| Formula | Space group | Case | measured | Functional | Remark | Maximum zone-center phonon frequency (no LO-TO splitting) [cm-1] |
|---|---|---|---|---|---|---|
| C | Fd3̄m, #227 | +3% (001) biaxial strain, out-of-plane dimension fixed | unstrained C (diamond, Fd-3m): highest zone-centre phonon 1332 cm⁻¹ (single crystal, T2g, Raman) | CHGNet 0.3.0+D3(BJ) (machine-learned potential) | without LO-TO splitting | 1013 |
| MoTe₂ | - | 2D sheet, uniaxial strain ε_xx = +1.2%, x ∥ shortest lattice vector | - | MACE-MPA-0 (machine-learned potential) | without LO-TO splitting | 268 |
| LaB6 | Pm-3m | - | highest zone-centre phonon 1262 cm⁻¹ (single crystal, A1g mode, highest of the Raman-active modes, Raman scattering) | r²SCAN | without LO-TO splitting | 1258 |
| MgFeF₄ | Cmmm, #65 | - | - | PET-OMat-S (machine-learned potential) | without LO-TO splitting | 482 |